DFT results

| compound | space group | method | relative energy of the lowest competing CSP structure (this crystal = 0, both MLIP-relaxed) [meV atom⁻¹] |
|---|---|---|---|
| RhRbTe₂ | R-3m | a learned potential | -6 |